Calculated properties

## CuZnAl$_{2}$Si$_{3}$BN$_{8}$ in Pc
HSE06 hybrid DFT results
mean atomic volume: 9 Å³ per atom

## 2H-LiNbSe2 in P63/mmc, (0001) surface
r2SCAN+rVV10 results
VBM depth below vacuum: 2.3 eV

## GdIn$_{3}$Ga$_{8}$F$_{36}$ in P321, pair: Ga Gd
a learned potential, in random cells that it relaxed and DFT didn't results
E$_{ord}$ (MLIP energies, cells relaxed with the MLIP and not DFT): 20 meV/atom

## Ni$_{3}$RhAs$_{4}$Se$_{4}$(100) surface in P1, slab: large
the study of adsorption in BEEF-vdW (on RPBE's structures) results
Bayesian error estimate σ for the adsorption energy of hydrogen (BEEF-vdW): 0.13 eV
Bayesian error estimate σ for the adsorption energy of sulfur (BEEF-vdW): 0.21 eV
BEEF-vdW ensemble uncertainty in the adsorption energy difference between H and S: 0.19 eV

## V$_{5}$O$_{6}$ in P3$_{1}$12
r2SCAN meta-GGA results
enthalpy of formation: -2.5 eV per atom

## BaHfZrOs3PdAl2 in Pmmn
GGA-PBEsol results
B$_{0}$: 61 GPa

## ScGaAl$_{2}$O$_{6}$ in Pna2$_{1}$
r2SCAN meta-GGA results
B$_{0}$: 174 GPa

## marcasite LiO$_{2}$ in Pnnm
r2SCANh results
theoretical E$_{gap}$: 1.7 eV

## Ba$_{2}$Pt$_{3}$Ag$_{8}$Cd$_{6}$ in R-3m
r2SCAN meta-GGA results
modulus of elasticity in shear: 27 GPa
elastic modulus (E): 72 GPa

## PaMn$_{2}$ in Fd-3m
r2SCAN meta-GGA results
D$_{calc}$: 11.46 g/cm3
decomposition energy ΔE$_{d}$ (compound minus competing phases): -21 meV/atom
energy of cohesion: 4.27 eV per atom
DOS at the Fermi level: 0.73 per eV per atom

## Ir$_{2}$Nb$_{4}$N$_{3}$ in R3m
r2SCAN meta-GGA results
net magnetization: 0.0 Bohr magnetons per atom

## Ni$_{5}$IrTe$_{4}$ in Pm
r2SCAN meta-GGA results
mean atomic volume: 18 Å³ per atom

## lisiguangite (BiCuPtS$_{3}$)
HSE06 hybrid DFT results
theoretical direct band gap: 1.46 eV
theoretical band gap with SOC: 1.15 eV
D$_{calc}$: 7.59 g/cm3
decomposition energy ΔE$_{d}$ (compound minus competing phases): -26 meV/atom

## BaZn$_{3}$(NH$_{2}$)$_{3}$ClF$_{4}$ in P1
r2SCAN meta-GGA results
single-particle level of the hole polaron measured from the VBM: 1.92 eV
hole self-trapping energy: 0.85 eV

## NbO-type WN
r2SCAN meta-GGA results
enthalpy of formation: -0.5 eV per atom
experiment: WN (δ, WC-type, P-6m2): formation enthalpy -24.5 kJ/mol (298 K)

## CsNa$_{5}$Lu$_{10}$O$_{18}$ in C2/m
r2SCAN meta-GGA results
theoretical E$_{gap}$: 4.4 eV

## Cu$_{5}$GaSi$_{2}$Se$_{8}$ in P1
r2SCANh results
theoretical E$_{gap}$: 0.6 eV

## CsZr$_{4}$Si$_{4}$Te$_{4}$ in Cmmm
r2SCAN+rVV10 results
modulus of elasticity in shear: 30 GPa
elastic modulus (E): 74 GPa

## Y$_{2}$CoOs$_{3}$Si$_{4}$ in P4$_{2}$/nnm
r2SCAN meta-GGA results
enthalpy of formation: -0.8 eV per atom

## Ta$_{5}$Ni$_{21}$Pt$_{5}$Te$_{10}$ in I4
r2SCAN meta-GGA results
mean atomic volume: 17 Å³ per atom

## Sc3Zr4CuSi5AsS5 in Cmcm
r2SCAN meta-GGA results
modulus of elasticity in shear: 73 GPa
elastic modulus (E): 178 GPa

## SnV$_{16}$S$_{24}$ in P-1
r2SCAN meta-GGA results
mean atomic volume: 18 Å³ per atom

## Y3Si2N in P4/mbm
r2SCAN meta-GGA results
D$_{calc}$: 4.71 g/cm3
decomposition energy ΔE$_{d}$ (compound minus competing phases): 148 meV/atom
energy of cohesion: 5.52 eV per atom
DOS at the Fermi level: 0.22 per eV per atom

## Li$_{5}$TaO$_{5}$ in C2/m, $\mathrm{V_{O}}^{0}$
r2SCAN meta-GGA results
change in net spin moment caused by a single vacancy: 0.00 μ_B

## Si in I-43m
r2SCAN meta-GGA results
B$_{0}$: 87 GPa
experiment: Si (diamond, Fd-3m): bulk modulus 98 GPa

## Th$_{3}$Ir$_{3}$O$_{11}$ in Pn-3
r2SCAN meta-GGA results
modulus of elasticity in shear: 46 GPa
elastic modulus (E): 130 GPa

## Ir$_{3}$AuSn$_{4}$ in P6$_{3}$/mmc
r2SCAN meta-GGA results
D$_{calc}$: 12.82 g/cm3
energy of cohesion: 4.97 eV per atom
DOS at the Fermi level: 0.368 per eV per atom

## La$_{2}$NiGaO$_{6}$ in P2$_{1}$/c
r2SCAN+U results
D$_{calc}$: 7.15 g/cm3
decomposition energy ΔE$_{d}$ (compound minus competing phases): 31 meV/atom

## LaHf$_{2}$NbN$_{4}$ in R-3m
GGA-PBEsol results
net magnetization: 0.0 Bohr magnetons per atom

## GaP$_{4}$N$_{7}$ in C2/c
r2SCAN+rVV10 results
theoretical E$_{gap}$: 3.6 eV

## Cs$_{12}$HfSiTe$_{2}$F$_{16}$(0001) surface in R-3m
band alignment in G0W0 (on r2SCAN's bands) results
remark: about 0.9 eV less on a face of like energy; the crystal distorts in a learned potential
ionisation energy of the most stable surface (G₀W₀): 4.96 eV
G0W0 electron affinity: 0.08 eV

## Co4Ge3As in Pm, (011) surface
PET-MAD, on structures that it relaxed and DFT didn't results
remark: on the GeAs side of (011), with the saddle 0.17 eV below the gas
energy barrier for dissociating gaseous H$_{2}$ on the surface from a machine learning force field (MLFF), with structures optimised by the same model: 0.00 eV